First-principles data

Q: What does r2SCAN give for SnPdSe3 (C2/m)?
A: The conduction-band effective mass is 0.32 m₀.

Q: What does r2SCAN give for ordered Mg0.25Hg0.25Zn0.5Te0.25Se0.75 (Cc)?
A: The conduction-band effective mass is 0.11 m₀.